Simulation summary

Calculations on SrMo8O12 [P4/mnc] (double counting: following, bands: r2scan, kelvin: 600) with r2SCAN+DMFT at 600 K, paramagnetic yield a DMFT-calculated electronic gap of the paramagnet of 0.0 eV, a m*/m_band (DMFT) of 1.16, a Sommerfeld coefficient γ per formula unit from DMFT of 21.5 mJ/(mol K²), a largest long-lived local moment of the paramagnet along a single axis from dynamical mean-field theory of 0.16 Bohr magnetons and a max. local √⟨m_z²⟩ (DMFT) of 1.68 Bohr magnetons. Calculations on orthorhombic Ti₂NbCr₃Ge₃ [#38] (double counting: fixed, bands: r2scan, kelvin: 600) with r2SCAN+DMFT at 600 K with a fixed double counting, paramagnetic yield a DMFT-calculated electronic gap of the paramagnet of 0.0 eV, a largest long-lived local moment of the paramagnet along a single axis from dynamical mean-field theory of 1.27 Bohr magnetons and a max. local √⟨m_z²⟩ (DMFT) of 2.36 Bohr magnetons.